We ran PBEsol+DMFT at 600 K with J = 0.68 eV and a fixed double counting, paramagnetic on MnFeB₂ [Amm2, No. 38] (j: 0.68, double counting: fixed, bands: pbesol, kelvin: 600) and found that its paramagnet's gap by DMFT is 0.0 eV, its mass enhancement by DMFT is 2.59, its electronic heat capacity coefficient γ by DMFT, per formula unit is 54.0 mJ/(mol K²), its paramagnet's largest lasting local moment along one axis by DMFT is 1.28 μB and its largest instantaneous local moment along one axis by DMFT is 2.23 μB. We ran r2SCAN on Ti₃SiC₂ MAX phase(101̄0) and found that its surface energy is 2.1 J/m². We ran r2SCAN on In2AlN2 [R-3m] and found that its volume is 16 Å³ per atom. When SrCrN₂ [I4̄2d, No. 122] is calculated with r2SCAN (remark: not an altermagnet), the spin polarisation of a current along its best direction is 0.00 %, the largest altermagnetic splitting is 0.00 eV and the mean altermagnetic splitting is 0.000 eV.